First-principles data

C<sub>10</sub>H<sub>12</sub>O<sub>8</sub> (space group P-1, triclinic); r2SCAN+D3(BJ) (remark: doubtful); conduction-band effective mass: 5.70 mₑ
Sn<sub>4</sub>SiGe<sub>3</sub> (space group R3m, rhombohedral), -1.5% axial strain in the [0001] direction; PBEsol; DOS within ~0.2 eV of E<sub>F</sub>: 0.126 states/eV per atom; total energy per atom referenced to zero strain: 1.798 meV/atom; σ<sub>uniaxial</sub> (tensile > 0): -1.278 GPa
delafossite YCuO<sub>2</sub> (space group R-3m, rhombohedral); r2SCAN; single-crystal elastic constant C33: 287.9 GPa; single-crystal elastic constant C44: 14.62 GPa; Hill-averaged Poisson ratio: 0.369
Ir<sub>4</sub>Mn (space group R-3m, rhombohedral); r2SCAN (remark: not the ground state); average volume per atom: 14.2 Å^3/atom
Ba<sub>2</sub>SbTaO<sub>6</sub> (space group C2/m, monoclinic); PBEsol; conduction-band effective mass: 0.45 mₑ
GeClBr (space group C2/m, monoclinic); GAM; theoretical lowest direct band-gap energy E<sub>dir</sub>: 2.542 eV
zircon-type LuVO<sub>4</sub>; HLE16 (remark: doubtful); harmonic mean of the directional hole effective masses: 5.319 mₑ
MAX-phase Cr<sub>2</sub>AlC; HSE06; bulk elastic modulus: 220 GPa; vs lab value: bulk modulus = 138 GPa (sound velocities)
PdTaF<sub>6</sub> (space group Fm-3m, cubic); optB88-vdW (remark: doubtful: the average over energy may be far from the value at the Fermi level itself, and can even change the other way); DOS within ~0.2 eV of E<sub>F</sub>: 1.085 states/eV per atom
TaPd7 (space group I4/mmm); optB86b-vdW; theoretical energy gap: 0.00 eV
In<sub>6</sub>N<sub>3</sub>P<sub>2</sub>As (space group Pmm2, orthorhombic); r2SCAN; a: 3.483 Å; lattice parameter b: 5.235 Å; unit cell dimension c: 11.23 Å; density: 7.035 g/cm^3; mean NN distance: 2.418 Å
Sn<sub>5</sub>Cd<sub>2</sub>Se<sub>3</sub>Te<sub>4</sub> (space group Imm2, orthorhombic), keeping the Sn<sub>5</sub>Zn<sub>2</sub>Se<sub>3</sub>Te<sub>4</sub> lattice; r2SCAN; theoretical energy gap: 0.00 eV